First-principles data

Formula, Symmetry, Theory, Energy separation between the two highest valence bands [eV]
monoclinic C15H17FN2O5, P2_1, r2SCAN+rVV10, 0.04
monoclinic TmSbO4, P2_1/c, r²SCAN, 0.00